{"compound": "trigonal lead magnesium selenide (PbMg₂Se₃)", "space_group": "P3̄m1", "method": "RPBE", "heat of formation [eV per atom]": -0.92}
{"compound": "GaIn2AsSb2", "space_group": "P3m1", "method": "PBE", "heat of formation [eV per atom]": -0.15}
{"compound": "orthorhombic palladium nickel silicide (PdNi₃Si₈)", "space_group": "Cmmm", "method": "PBE", "heat of formation [eV per atom]": -0.30}
{"compound": "orthorhombic magnesium silicon arsenide (MgSiAs₂)", "space_group": "Pna2₁", "method": "WC", "remark": "doubtful: it includes the strain energy of another functional's geometry", "heat of formation [eV per atom]": -0.29}
{"compound": "CoAgBr2", "space_group": "R3m", "method": "PBE", "remark": "doubtful: it includes the strain energy of another functional's geometry", "heat of formation [eV per atom]": -0.03}
{"compound": "trigonal Si₆Ge₅Sn", "space_group": "P3m1", "method": "LDA", "remark": "doubtful: it includes the strain energy of another functional's geometry", "heat of formation [eV per atom]": 0.05}
{"compound": "FeCo6Ni5", "space_group": "P3m1", "method": "r2SCAN", "remark": "doubtful: it includes the strain energy of another functional's geometry", "heat of formation [eV per atom]": -0.01}
{"compound": "orthorhombic GeSi₂O₆", "space_group": "C222", "method": "PBE", "heat of formation [eV per atom]": -2.28}
{"compound": "tetragonal intermetallic TiTa", "space_group": "P4/mmm", "method": "TPSS", "heat of formation [eV per atom]": 0.13}
{"compound": "Li2VNbS6", "space_group": "R3", "method": "PBE", "heat of formation [eV per atom]": -0.85}
{"compound": "orthorhombic iridium nickel silicide (IrNi₂Si₆)", "space_group": "Immm", "method": "optB86b-vdW", "heat of formation [eV per atom]": -0.41}
{"compound": "tetragonal ordered PbSe₀.₂₅S₀.₂₅Te₀.₅", "space_group": "P4/mmm", "method": "LDA", "heat of formation [eV per atom]": -0.40}